DFT results

r2SCAN predicts that TaRu₂ [Pnma] has a compression modulus of 281 GPa.

r2SCAN predicts that GdHO [F4̄3m] has a compression modulus of 128 GPa.

r2SCAN predicts that Tm₂Co₃Si [P6₃/mmc] has a mean atomic volume of 15.1 Å^3/atom.

r2SCAN+rVV10 gives In₃₆ReTe₁₈Se₁₇ [P3m1] a calculated energy gap of 0.40 eV.

r2SCAN gives Ba₂Zr₃S₈ [C2/m] a crystal density of 3.70 g/cm^3, an energy relative to competing phases of 32 meV atom⁻¹ and an E_coh per atom of 5.46 eV/atom.

r2SCAN predicts that La2Ru3Ga9 [Cmcm] has a formation enthalpy of -0.56 eV/atom.

r2SCAN+rVV10 gives ZnGa2SiP4 [I-42m] a mean atomic volume of 19.4 Å^3/atom.

r2SCAN predicts that Ba₄Sn₁₁RuO₁₆ [P1] has a G of 18 GPa and a modulus of elasticity in tension of 46 GPa.

r2SCAN+rVV10 gives a (102)-oriented Ta₅Mo surface [P4/mmm] an E_surf of 3.14 J/m^2.

r2SCAN+rVV10 gives NaTlS₃ [Cm] a net spin moment of 0.00 μ_B/atom.

r2SCANh gives SnNb₂(CP₃O₁₂)(PO₄)₃ [R3] a calculated E_g (direct) of 3.71 eV, a calculated band gap including spin-orbit coupling of 3.67 eV, a crystal density of 3.28 g/cm^3 and an energy relative to competing phases of 119 meV atom⁻¹.

G0W0 with spin-orbit coupling gives ZnSnF₄ [C2] a calculated energy gap of 6.04 eV.

RPBE predicts that the (001) surface of Sc5SiTe4 [I4/m] has an E_ad of H using RPBE of 0.15 eV.

r2SCAN gives AlIr₂O₆ [P321] (remark: the magnetic order is undecided) a maximum magnetic moment on an individual atom of 0.46 Bohr magnetons, a net magnetization of 0.00 T, an abs((N_↑ − N_↓)/(N_↑ + N_↓)) at E_F of 0.00 % and an energy advantage of parallel spin alignment over the best alternative arrangement of -3 meV per magnetic atom.

r2SCAN predicts that Na₂AlBO₄ [I4̄] (nonmagnetic calculation) has a G of 60.5 GPa and a modulus of elasticity in tension of 154 GPa.

optB86b-vdW predicts that Ag₂HgSe₂ [P2₁/c] has a mean atomic volume of 22.7 Å^3/atom.